Simulation summary

We ran MACE-MPA-0+D3(BJ) (machine-learned potential) on Al4S3Se3 in P2/m, No. 10 (+0.75% [100] uniaxial strain) and found that its energy relative to the unstrained cell is 0.386 meV/atom and its uniaxial stress, positive in tension is 0.829 GPa.
When WMoTe4 in C2/m (-0.8% uniaxial strain along [001]) is calculated with rev-vdW-DF2, the energy relative to the unstrained cell is 0.656 meV/atom and the uniaxial stress, positive in tension is -0.994 GPa.
We ran WC on Ge2N4Si in I-42d, No. 122 (ε_biax = -1.5% in the (001) plane, all other strains zero) and found that its energy relative to the unstrained cell is 6.423 meV/atom and its mean in-plane stress, positive in tension is -6.476 GPa.
We ran SevenNet-0 (machine-learned potential) on Hf2LaNaO6 in I-42m, No. 121 (ε_biax = +2% in the (110) plane, all other strains zero) and found that its energy relative to the unstrained cell is 12.84 meV/atom and its mean in-plane stress, positive in tension is 7.314 GPa.
We ran r2SCAN meta-GGA on Al2NiTi in I4/mmm, No. 139 (+3% [001] uniaxial strain) (remark: doubtful) and found that its energy relative to the unstrained cell is -1.678 meV/atom and its uniaxial stress, positive in tension is -0.673 GPa.
When Al3AsGa3P5 in Pmm2, No. 25 (-1% [100] uniaxial strain) is calculated with PET-MAD-S 1.6 (machine-learned potential), the energy relative to the unstrained cell is 0.784 meV/atom and the uniaxial stress, positive in tension is -1.227 GPa.
We ran DFT (PBEsol) on Au5Ba in P6/mmm, No. 191 (+3% [1-100] uniaxial strain) and found that its energy relative to the unstrained cell is 1.834 meV/atom and its uniaxial stress, positive in tension is 1.220 GPa.
When O4TiW in Cmmm, No. 65 (+2% (010) biaxial strain) is calculated with DFT (PBEsol) (remark: doubtful: it includes the strain energy of another functional's geometry), the energy relative to the unstrained cell is 29.01 meV/atom.
We ran PET-OMat-S (machine-learned potential) on shandite Ni3S2Sn2 (+1% (10-10) biaxial strain) and found that its energy relative to the unstrained cell is 1.299 meV/atom and its mean in-plane stress, positive in tension is 1.213 GPa.
When AlBGa2P4 in Pm, No. 6 (ε_biax = -4.5% in the (001) plane, all other strains zero) is calculated with GFN1-xTB (tight binding), the energy relative to the unstrained cell is 54.57 meV/atom and the mean in-plane stress, positive in tension is -11.02 GPa.
When Si2Sr in P4132, No. 213 (+2.25% (001) biaxial strain) is calculated with DFT (PBE), the energy relative to the unstrained cell is 5.568 meV/atom and the mean in-plane stress, positive in tension is 1.679 GPa.
When wurtzite GaN in P63mc, No. 186 (ε_biax = +1% in the (0001) plane, all other strains zero) is calculated with DFT (PBE), the energy relative to the unstrained cell is 3.179 meV/atom and the mean in-plane stress, positive in tension is 4.154 GPa.
When PtS2Se2Sn in Pm, No. 6 (+4.5% (001) biaxial strain) is calculated with PET-OMAD-S+D3(BJ) (machine-learned potential), the energy relative to the unstrained cell is 34.59 meV/atom and the mean in-plane stress, positive in tension is 6.226 GPa.
When ilmenite NiTiO3 in R-3 (-2.4% biaxial strain in the (0001) plane) is calculated with rigid-ion Morse (force field), the energy relative to the unstrained cell is 16.39 meV/atom and the mean in-plane stress, positive in tension is -10.86 GPa.
We ran DFT (PBE) on NbSe4Tl3 in I-43m, No. 217 (-1% (110) biaxial strain) and found that its energy relative to the unstrained cell is 0.579 meV/atom and its mean in-plane stress, positive in tension is -0.256 GPa.
We ran r2SCAN meta-GGA on O6Sr2TiZr in I4/m, No. 87 (-2.25% [110] uniaxial strain) and found that its energy relative to the unstrained cell is 5.963 meV/atom and its uniaxial stress, positive in tension is -6.428 GPa.
We ran CHGNet 0.3.0+D3(BJ) (machine-learned potential) on Cl2F2Ti in Cmmm, No. 65 (-0.5% (010) biaxial strain) and found that its energy relative to the unstrained cell is 0.467 meV/atom and its mean in-plane stress, positive in tension is -0.710 GPa.
When BaSrRu2O6 in Amm2 (+2.4% biaxial strain in the (001) plane) is calculated with MACE-MPA-0 (machine-learned potential), the energy relative to the unstrained cell is 11.86 meV/atom and the mean in-plane stress, positive in tension is 5.967 GPa.
We ran vdW-DF-cx on CuNiV in Imm2, No. 44 (-1.5% [001] uniaxial strain) (remark: doubtful: it includes the strain energy of another functional's geometry) and found that its energy relative to the unstrained cell is 2.567 meV/atom.
When B4NbTi3 in Pm, No. 6 (-1.2% (010) biaxial strain) is calculated with MACE-MPA-0 (machine-learned potential), the energy relative to the unstrained cell is 4.612 meV/atom and the mean in-plane stress, positive in tension is -5.787 GPa.
When SnGeSiN4 in Pm (+4.5% biaxial strain in the (100) plane) is calculated with PET-OMAD-S (machine-learned potential), the energy relative to the unstrained cell is 43.45 meV/atom and the mean in-plane stress, positive in tension is 11.55 GPa.
When AgAuNi4Sn4 in Pm, No. 6 (+1.2% [010] uniaxial strain) is calculated with SevenNet-l3i5 (machine-learned potential), the energy relative to the unstrained cell is 0.466 meV/atom and the uniaxial stress, positive in tension is 0.757 GPa.
We ran PET-OMAD-S (machine-learned potential) on C2Ge2Si3Sn in Pm, No. 6 (shear strain of +1.5% between the [001] and [010] directions) and found that its energy relative to the unstrained cell is 0.095 meV/atom and its shear stress is 0.396 GPa.
When CoNiSi4 in C2/m, No. 12 (-1.5% (010) biaxial strain) is calculated with GFN1-xTB (tight binding), the energy relative to the unstrained cell is 3.569 meV/atom and the mean in-plane stress, positive in tension is -2.785 GPa.